Simulation summary

Within DFT-PBE, the Cu (001) surface (Fm-3m) (9.1 Å thick layer) is found to have an E_vac − E_F of 4.48 eV. In experiments on it, the work function is 4.6 eV (single crystal, (001) face).
A (11-20) slab of NbMoN2 (niobium molybdenum nitride) (P-6m2) (5.8 Å thick layer) was studied in DFT-PBEsol, where its E_vac − E_F equals 4.27 eV.
Within DFT-PBEsol, a (100) slab of TaZrCu intermetallic (I4mm) (4.3 Å thick layer) is found to have an E_vac − E_F of 3.95 eV.
Within DFT-PBE, a (0001) slab of Mn3Sn intermetallic (P6_3/mmc) (8.6 Å thick layer) is found to have an E_vac − E_F of 4.39 eV.
An ultrathin sheet of Ta2NiS5 (tantalum nickel sulfide) (Cmcm) (1 ML) was studied in rev-vdW-DF2, where its E_vac − E_F equals 5.65 eV.
The (110) surface of W2CoNi (Pmmm) (10.9 Å film) was studied in DFT-PBE, where its E_vac − E_F equals 5.10 eV.
Within DFT-PBE, the TiMoNH (11-20) surface (R3m) (7.4 Å thick layer) is found to have an E_vac − E_F of 3.61 eV.
A (11-20) slab of YGa2 intermetallic (P6/mmm) (6.4 Å thick layer) was studied in DFT-PBE, where its E_vac − E_F equals 4.19 eV.
The (001) surface of ZrB12 (Fm-3m) (7.4 Å film) was studied in DFT-PBE, where its E_vac − E_F equals 5.37 eV.
Within DFT (LDA), a (10-10) slab of PdNi intermetallic (R-3m) (6.1 Å thick layer) is found to have an E_vac − E_F of 5.35 eV.
Within DFT-PBE, the (100) surface of TiNbGe2Si2 (C2) (8.6 Å film) is found to have an E_vac − E_F of 4.29 eV.
Within r2SCAN+D3(BJ), the β-LiPb (110) surface (7.4 Å thick layer) is found to have an E_vac − E_F of 3.98 eV.
A (110) slab of MnCoPtNi intermetallic (film thickness ~8 Å, plane indexed on the ordered lattice, W replacing the outermost Mn atoms) was studied in DFT-r2SCAN, where its E_vac − E_F equals 5.11 eV.
Within PW91, the (001) surface of NbIrSi (Pnma) (10.9 Å film) is found to have an E_vac − E_F of 4.32 eV.
A (010) slab of Ti5Nb intermetallic (Cm) (7.1 Å thick layer) was studied in DFT-PBE, where its E_vac − E_F equals 3.31 eV.
Within DFT-r2SCAN, a (010) slab of VCoSi (vanadium cobalt silicide) (Pnma) (3.5 Å thick layer) is found to have an E_vac − E_F of 4.66 eV.